At the SevenNet-l3i5 (machine-learned potential) level, InGa$_{2}$AlO$_{6}$ in R3 shows an elastic stiffness c44 of 69.81 GPa, a highest zone-center phonon frequency of the computed cell of 647.4 cm^-1, an E$_{mix}$ (ref. In$_{3}$AlO$_{6}$ and Ga$_{3}$AlO$_{6}$, both R3) of 16.22 meV/atom, a Voigt-Reuss-Hill Poisson ratio ν$_{VRH}$ of 0.310, a longitudinal sound velocity v$_{l}$ (polycrystalline) of 7.031 km/s and a polycrystalline shear wave velocity of 3.687 km/s.